DFT results

* otherwise H-covered Si(001)-2×1 with rebonded SB steps, reaction Si(SiH3)4(g) → Si(SiH3)3* + SiH3* (dissociative adsorption) at two neighbouring rebonded atoms at a step's foot (bare Si and bare Si), 4.73 nm² cell: RPBE//r2SCAN+rVV10 (remark: r2SCAN+rVV10 missed its lab check on barriers; a barrierless path may exist) energy barrier measured from the adsorbed state 0.66 eV, apparent barrier referenced to separated reactants 1.08 eV, reverse activation barrier Ea(rev) 2.57 eV, energetic span of the reaction path (largest rise from any state to a later one) 1.08 eV
* hydroxylated α-cristobalite SiO2(101) with 4.9 single silanols per nm², reaction O-BCl2* + H2O + H2O → O-BCl(OH)* + HCl + H2O (co-reactant's ligand exchange; following O-H* + BCl3 → O-BCl2* + HCl; the grafted B is bonded to one O of the surface), lateral cell area of 1.63 nm²: RPBE//r2SCAN+rVV10 (remark: r2SCAN+rVV10 missed its lab check on barriers) energy barrier measured from the adsorbed state 0.20 eV, apparent barrier referenced to separated reactants -0.57 eV, backward barrier from the adsorbed products 0.30 eV, effective energy barrier including the desorption step (largest climb from any state to any later state) 0.37 eV